DFT results

[rev-vdW-DF2] ordered W0.75Mo0.25S1.25Se0.75 (space group Pm), at 6 GPa: maximum distance from W to its first-shell neighbors = 2.522 Å, volume change = -8.655 %
[PBE] WTiC (space group Pna21), +0.75% biaxial strain in the (001) plane: maximum distance from W to its first-shell neighbors = 2.135 Å, out-of-plane strain ε⊥ for the (001) orientation = -0.554 %
[PBE] W2Ag (space group Fmmm), -0.75% uniaxial strain along [100]: maximum distance from W to its first-shell neighbors = 3.291 Å, average strain perpendicular to the loading direction = 0.336 %
[rev-vdW-DF2] ordered W0.25Mo0.75Te2 (space group Imm2), -3.6% biaxial strain in the (001) plane: maximum distance from W to its first-shell neighbors = 2.737 Å, out-of-plane strain ε⊥ for the (001) orientation = 1.368 %
[PBEsol] nickel tungstate (NiWO4) (space group P2/c), -1.5% uniaxial strain along [001]: maximum distance from W to its first-shell neighbors = 2.107 Å, average strain perpendicular to the loading direction = 0.491 %
[r2SCAN] WMoC (space group Pnc2), +1% uniaxial strain along [100]: maximum distance from W to its first-shell neighbors = 2.129 Å, average strain perpendicular to the loading direction = -0.282 %
[PBEsol] WMo (space group Pmmm), -4.5% biaxial strain in the (100) plane: maximum distance from W to its first-shell neighbors = 2.684 Å, out-of-plane strain ε⊥ for the (100) orientation = 4.099 %
[PBE] ordered W0.5Mo0.5O3 (space group Pmm2), at 5 GPa: maximum distance from W to its first-shell neighbors = 1.900 Å, volume change = -3.686 %